When the reaction H(g) + Cl* → HCl(g) (abstraction by a radical) at a surface Si atom that is rebonded to a step on Cl-covered Si(001)-2×1 with rebonded SB steps (4.73 nm² cell) is calculated with r2SCAN+rVV10 (remark: not checked against measurements), the adsorption energy prior to reaction, negative for binding is -0.06 eV, the overall reaction energy, from separated reactants to separated products is -0.37 eV, the energy of reaction from isolated reactants to adsorbed products, before any product desorbs is -0.50 eV and the E$_{des}$ of the gaseous product is 0.13 eV.